Simulation summary

A surface Hf atom (bonded to 6 O, and to N of the adsorbate; 1.5 Å below the adsorbate-free surface's top heavy atom) beside the adsorbed product of the step O-H* + O-Hf(C5H5)(NMe2)2* → (O)2Hf(C5H5)(NMe2)* + HNMe2 (earlier: HfCp(NMe2)3 binds at O-H and loses NMe2 as HNMe2) on OH-terminated m-HfO2(-111) (terminal OH: 2.3 nm⁻², bridging OH: 2.3 nm⁻²) (adsorbed at a surface density of 0.76 × 10¹⁴ per cm²) was studied in r²SCAN+rVV10 (remark: the product may have lower forms), where its minimum Hf–O bond length equals 2.11 Å, its longest Hf–O bond length equals 2.20 Å and its length of the Hf-N bond to the adsorbed species equals 2.33 Å.